Calculated properties

## BaNi5Sb3 (Cmcm)
r2SCAN meta-GGA results
hyperbolic window width: 0.00 eV
avg. Im ε_inter for λ from 800 to 2500 nm: 36

## AuSn₂ (R3̄m)
r2SCAN meta-GGA results
hyperbolic window width: 0.00 eV
avg. Im ε_inter for λ from 800 to 2500 nm: 41

## RhPt₂B (Cm)
r2SCAN meta-GGA results
hyperbolic window width: 0.00 eV
avg. Im ε_inter for λ from 800 to 2500 nm: 55

## CaAl₃ (Pmmn)
r2SCAN meta-GGA results
hyperbolic window width: 0.00 eV
avg. Im ε_inter for λ from 800 to 2500 nm: 37

## CaScAg₆ (C2/m)
r2SCAN meta-GGA results
hyperbolic window width: 0.00 eV
avg. Im ε_inter for λ from 800 to 2500 nm: 37

## Sc₃MgCu₈ (P3m1)
r2SCAN meta-GGA results
hyperbolic window width: 0.00 eV
avg. Im ε_inter for λ from 800 to 2500 nm: 47

## HfZr₂Zn (P4/mmm)
r2SCAN meta-GGA results
hyperbolic window width: 0.00 eV
avg. Im ε_inter for λ from 800 to 2500 nm: 33

## PdPt₂Be₃ (P3̄m1)
r2SCAN meta-GGA results
hyperbolic window width: 0.00 eV
avg. Im ε_inter for λ from 800 to 2500 nm: 22

## BaIn₆ (Cmcm)
r2SCAN meta-GGA results
hyperbolic window width: 0.00 eV
avg. Im ε_inter for λ from 800 to 2500 nm: 48

## La₂RuAuN (P4/mmm)
r2SCAN meta-GGA results
hyperbolic window width: 0.00 eV
avg. Im ε_inter for λ from 800 to 2500 nm: 26

## ordered Mg₀.₅Zn₄.₅Cu (P6/mmm)
r2SCAN meta-GGA results
hyperbolic window width: 0.00 eV
avg. Im ε_inter for λ from 800 to 2500 nm: 43

## YGaSn (I4₁md)
r2SCAN meta-GGA results
hyperbolic window width: 0.00 eV
avg. Im ε_inter for λ from 800 to 2500 nm: 38